Simulation summary

schmitterite (uranyl tellurite); r²SCAN+rVV10; intralayer electron effective mass: 6.8 m_e; DOS effective mass m$_{d}$* of the conduction band: 14 m_e; effective DOS N$_{c}$ (T = 300 K): 1.3e+21 cm⁻³; E$_{CB2}$ − E$_{CB1}$: 0.00 eV; hole effective mass: 3.0 m_e; in-plane hole effective mass m*$_{h}$,∥: 2.4 m_e
InSb2Se4Br (C2/m); r²SCAN+rVV10; intralayer electron effective mass: 0.26 m_e; DOS effective mass m$_{d}$* of the conduction band: 0.54 m_e; effective DOS N$_{c}$ (T = 300 K): 9.8e+18 cm⁻³; E$_{CB2}$ − E$_{CB1}$: 0.16 eV; hole effective mass: 0.79 m_e; in-plane hole effective mass m*$_{h}$,∥: 0.63 m_e
NbS$_{2}$Cl$_{2}$ (C2/m); r²SCAN+rVV10; intralayer electron effective mass: 1.8 m_e; DOS effective mass m$_{d}$* of the conduction band: 3.0 m_e; effective DOS N$_{c}$ (T = 300 K): 1.3e+20 cm⁻³; E$_{CB2}$ − E$_{CB1}$: 0.44 eV; hole effective mass: 2.4 m_e; in-plane hole effective mass m*$_{h}$,∥: 3.9 m_e
Ga2Te3 (C2/m); r²SCAN+rVV10; intralayer electron effective mass: 0.16 m_e; DOS effective mass m$_{d}$* of the conduction band: 0.54 m_e; effective DOS N$_{c}$ (T = 300 K): 9.9e+18 cm⁻³; E$_{CB2}$ − E$_{CB1}$: 0.22 eV; hole effective mass: 0.45 m_e; in-plane hole effective mass m*$_{h}$,∥: 0.30 m_e; vs observed: Ga2Te3 (α, cubic, F-43m): hole mass = 0.23 m_e
CrBrCl$_{2}$ (C2/m); r²SCAN+U+rVV10; intralayer electron effective mass: 4.2 m_e; DOS effective mass m$_{d}$* of the conduction band: 3.0 m_e; effective DOS N$_{c}$ (T = 300 K): 1.3e+20 cm⁻³; energy of the next same-spin conduction band above the lowest conduction band: 0.01 eV; energy separation to the opposite-spin conduction band minimum: 1.08 eV; hole effective mass: 3.1 m_e
V$_{6}$O$_{5}$F$_{19}$ (P1); r²SCAN+U+rVV10; intralayer electron effective mass: 6.0 m_e; DOS effective mass m$_{d}$* of the conduction band: 15 m_e; effective DOS N$_{c}$ (T = 300 K): 1.4e+21 cm⁻³; energy of the next same-spin conduction band above the lowest conduction band: 0.00 eV; hole effective mass: 28 m_e; in-plane hole effective mass m*$_{h}$,∥: 19 m_e
Mg2CrBr6 (C2/m); r²SCAN+U+rVV10; intralayer electron effective mass: 12 m_e; DOS effective mass m$_{d}$* of the conduction band: 9.1 m_e; effective DOS N$_{c}$ (T = 300 K): 6.9e+20 cm⁻³; energy of the next same-spin conduction band above the lowest conduction band: 1.94 eV; hole effective mass: 3.0 m_e; in-plane hole effective mass m*$_{h}$,∥: 2.0 m_e
TlSO₂Br (No. 59); r²SCAN+rVV10; intralayer electron effective mass: 0.64 m_e; DOS effective mass m$_{d}$* of the conduction band: 3.4 m_e; effective DOS N$_{c}$ (T = 300 K): 1.6e+20 cm⁻³; E$_{CB2}$ − E$_{CB1}$: 0.00 eV; hole effective mass: 0.65 m_e; in-plane hole effective mass m*$_{h}$,∥: 0.51 m_e
KS$_{6}$Br (P$\bar{1}$); r²SCAN+rVV10; intralayer electron effective mass: 0.97 m_e; DOS effective mass m$_{d}$* of the conduction band: 2.7 m_e; effective DOS N$_{c}$ (T = 300 K): 1.1e+20 cm⁻³; E$_{CB2}$ − E$_{CB1}$: 0.03 eV; hole effective mass: 1.9 m_e; in-plane hole effective mass m*$_{h}$,∥: 1.7 m_e
SiNF (Pmn2$_{1}$); r²SCAN+rVV10; intralayer electron effective mass: 0.41 m_e; DOS effective mass m$_{d}$* of the conduction band: 2.4 m_e; effective DOS N$_{c}$ (T = 300 K): 9.5e+19 cm⁻³; E$_{CB2}$ − E$_{CB1}$: 0.00 eV; hole effective mass: 1.4 m_e; in-plane hole effective mass m*$_{h}$,∥: 1.1 m_e
CuAsF$_{5}$ (C2/c); r²SCAN+rVV10; intralayer electron effective mass: 15 m_e; DOS effective mass m$_{d}$* of the conduction band: 16 m_e; effective DOS N$_{c}$ (T = 300 K): 1.7e+21 cm⁻³; energy of the next same-spin conduction band above the lowest conduction band: 2.96 eV; hole effective mass: 8.7 m_e; in-plane hole effective mass m*$_{h}$,∥: 8.2 m_e
C$_{7}$H$_{5}$CuN$_{4}$S (P2$_{1}$/c); r²SCAN+rVV10; intralayer electron effective mass: 5.4 m_e; DOS effective mass m$_{d}$* of the conduction band: 5.9 m_e; effective DOS N$_{c}$ (T = 300 K): 3.6e+20 cm⁻³; E$_{CB2}$ − E$_{CB1}$: 0.00 eV; hole effective mass: 3.9 m_e; in-plane hole effective mass m*$_{h}$,∥: 2.6 m_e